DFT results

At the GGA-PBEsol level, monoclinic Cu2ZnIn2Se3S2 (space group #8) shows a volume of 22.3 Å³/atom. At the LDA level, Ca3BBiO3 (space group P63/mmc) shows a volume of 17.7 Å³/atom. At the GGA-PBEsol level, monoclinic RaTe2 (space group #15) shows a volume of 41.7 Å³/atom. According to HSE06, monoclinic W5Nb4 (space group #12) has a volume of 16.6 Å³/atom.